With HISS, we obtain for KLiCu2Se2 [C2/m] a calculated VBM–CBM gap of 1.97 eV. Calculations on rhombohedral Sr₂AuAs [R3̄m] with PBEsol yield a formation enthalpy of -0.85 eV/atom. With HSE06, we obtain for tetragonal Mo₂Si [I4/mcm] (on the lattice of Ta2Si) (remark: without LO-TO splitting) a highest Γ-point phonon frequency of 399 cm-1. Calculations on trigonal NaInZrF₆ [P312] with PBEsol yield a formation enthalpy of -3.06 eV/atom. With GFN1-xTB (tight binding), we obtain for trigonal GeSi₄C₅ [P3m1] (on the lattice of SnSi4C5) a calculated direct band gap of 3.058 eV. Calculations on tetragonal SrRhGe₃ [I4mm] with HSE06 yield a D(E) averaged from about 0.2 eV below to about 0.2 eV above EF of 0.280 states/eV per atom, a Hill-averaged shear modulus GH of 39.12 GPa, a Hill-averaged Young's modulus of 102.4 GPa, an elastic stiffness constant C11 of 141.3 GPa, an elastic stiffness constant C12 of 52.07 GPa and an elastic stiffness constant C13 of 66.02 GPa. Calculations on tetragonal YScIn [P4/nmm] with PBEsol yield an intrinsic resistivity at 300 K of 150.8 uOhm cm. With vdW-DF-cx, we obtain for cubic Au₇Si [Fm3̄m] a lowest ω_opt(Γ) (< 0 if imaginary) of -35.84 cm-1.